Computed values

Task: estimate the r²SCAN result for SnPdBaSi2 [I4mm] (at the lattice parameters of BaPdGeSi2).
Answer: basal-plane resistivity due to electron-phonon scattering at room temperature 14.88 μΩ-cm, e-ph resistivity at room temperature (I ∥ c) 30.73 μΩ-cm, λ_e-ph 0.416 and electron MFP at room temperature 9.400 nm

Q: What does r²SCAN give for W2PtCoP4 [P-3m1] (at the lattice parameters of CoNiW2P4)?
A: The basal-plane resistivity due to electron-phonon scattering at room temperature is 26.30 μΩ-cm, the e-ph resistivity at room temperature (I ∥ c) is 54.83 μΩ-cm, the λ_e-ph is 0.452 and the electron MFP at room temperature is 6.409 nm.

Q: What does r²SCAN give for BaSrPtGe [R3m]?
A: The basal-plane resistivity due to electron-phonon scattering at room temperature is 47.84 μΩ-cm, the e-ph resistivity at room temperature (I ∥ c) is 1149 μΩ-cm, the λ_e-ph is 0.315 and the electron MFP at room temperature is 7.277 nm.

Task: estimate the r²SCAN result for Si2CGe [P3m1] ((0001)-plane biaxial strain: +1.6%) (remark: doubtful).
Answer: basal-plane resistivity due to electron-phonon scattering at room temperature 83.36 μΩ-cm, e-ph resistivity at room temperature (I ∥ c) 191.9 μΩ-cm, λ_e-ph 0.521 and electron MFP at room temperature 5.024 nm